First-principles data

hydrolysis of the Si-O bond in Si(OH)3-OB(OH)2 (a borosilicate glass cluster model) by water in aqueous solution, associative mechanism, in pure water, 3 extra water molecules treated explicitly by ωB97M-V/SMD//B3LYP-D4 (remark: this method missed its lab check; the change with temperature is unreliable) => overall free-energy barrier ΔG‡ (80 °C, largest climb from the reactants or any earlier minimum) 89.3 kJ/mol, log10 of the per-bond transition state theory rate in s⁻¹ at 80 °C in pure H2O -0.3, overall free-energy barrier ΔG‡ (160 °C, largest climb from the reactants or any earlier minimum) 106.2 kJ/mol, log10 of the per-bond transition state theory rate in s⁻¹ at 160 °C in pure H2O 0.1
aqueous cleavage of the Al-O bond of [Al(OH)3-OSi(OH)3]⁻ (a cluster model of a silicate of Al) by HF with H3O⁺, 3 more waters included explicitly, 1 mol dm⁻³ etchant with its components already associated, metal first takes up the new ligand by ωB97M-V/SMD//B3LYP-D4 (remark: this method missed its lab check; the change with temperature is unreliable; the metal has fewer neighbors than in many solids, so may react far more easily than its film; the metal may hold too few waters; ωB97M-V's barriers on metals are below measured ones; forms with a further bridge, which can be much lower, were left out) => overall free-energy barrier ΔG‡ (80 °C, largest climb from the reactants or any earlier minimum) 42.2 kJ/mol, log10(k_Eyring/s⁻¹) per bond at 80 °C with 1 mol/L pre-associated etchant 6.6
aqueous cleavage of the Si-Si bond of SiF-Si under the dimer of a nine-atom cage cut from Si(100) and capped with H (a cluster model of silicon) by water, +3 explicit H2O, pure H2O, direct, no adduct by ωB97M-V/SMD//B3LYP-D4 (remark: this method missed its lab check; the change with temperature is unreliable; a structure keeps a stray imaginary mode; the vibrations don't confirm a saddle; a lower path may exist) => overall free-energy barrier ΔG‡ (80 °C, largest climb from the reactants or any earlier minimum) 105.5 kJ/mol, log10 of the per-bond transition state theory rate in s⁻¹ at 80 °C in pure H2O -2.7, overall free-energy barrier ΔG‡ (160 °C, largest climb from the reactants or any earlier minimum) 119.7 kJ/mol, log10 of the per-bond transition state theory rate in s⁻¹ at 160 °C in pure H2O -1.5
the aqueous oxidation of the Si-H bond of SiH2F-H by peracetic acid, 3 further explicit waters, etchant at 1 mol/L, multistep oxidation by ωB97M-V/SMD//B3LYP-D4 (remark: this method missed its lab check; the change with temperature is unreliable) => overall free-energy barrier ΔG‡ (80 °C, largest climb from the reactants or any earlier minimum) 97.5 kJ/mol, per-bond log10 TST rate (rate in s⁻¹) for 1 M etchant at T = 80 °C -1.5
H3PO4-aided Si-O hydrolysis step in aqueous etching of Ti silicate (cluster model Si(OH)3-OTi(OH)3), 3 additional explicit water molecules, 1 M etchant, associative mechanism by ωB97M-V/SMD//B3LYP-D4 (remark: this method missed its lab check; the change with temperature is unreliable; the metal has fewer neighbors than in many solids, so may react far more easily than its film; the metal may hold too few waters; forms with a further bridge, which can be much lower, were left out) => overall free-energy barrier ΔG‡ (80 °C, largest climb from the reactants or any earlier minimum) 100.5 kJ/mol, per-bond log10 TST rate (rate in s⁻¹) for 1 M etchant at T = 80 °C -2.0, overall free-energy barrier ΔG‡ (160 °C, largest climb from the reactants or any earlier minimum) 121.1 kJ/mol, per-bond log10 TST rate (rate in s⁻¹) for 1 M etchant at T = 160 °C -1.6
aqueous oxidation of the Si-Si bond of SiH(GeH3)2-SiH3 (a cluster model of SiGe) by peracetic acid, one-step oxidation pathway at c_etchant = 1 M, model with 3 additional explicit H₂O by ωB97M-V/SMD//B3LYP-D4 (remark: this method missed its lab check; the change with temperature is unreliable) => overall free-energy barrier ΔG‡ (80 °C, largest climb from the reactants or any earlier minimum) 125.8 kJ/mol, per-bond log10 TST rate (rate in s⁻¹) for 1 M etchant at T = 80 °C -5.7
reaction of the HF2⁻ anion with Si(GeH3)F2–GeH3 (model compound for SiGe) that cleaves the Si–Ge linkage in water, 3 additional explicit water molecules, 1 M etchant, associative mechanism by ωB97M-V/SMD//B3LYP-D4 (remark: this method missed its lab check; the change with temperature is unreliable; B3LYP-D4 and ωB97M-V disagree, so the saddle may be misplaced; ωB97M-V's barriers for Ge and SiGe are far above those from measured etch rates) => overall free-energy barrier ΔG‡ (80 °C, largest climb from the reactants or any earlier minimum) 44.4 kJ/mol, per-bond log10 TST rate (rate in s⁻¹) for 1 M etchant at T = 80 °C 6.3
P-O bond-breaking step in PSG wet etching by aqueous HF2⁻ (cluster model PO(OH)2-OSi(OH)3), 3 additional explicit water molecules, 1 M etchant, associative mechanism by ωB97M-V/SMD//B3LYP-D4 (remark: this method missed its lab check; the change with temperature is unreliable) => overall free-energy barrier ΔG‡ (80 °C, largest climb from the reactants or any earlier minimum) 101.2 kJ/mol, per-bond log10 TST rate (rate in s⁻¹) for 1 M etchant at T = 80 °C -2.1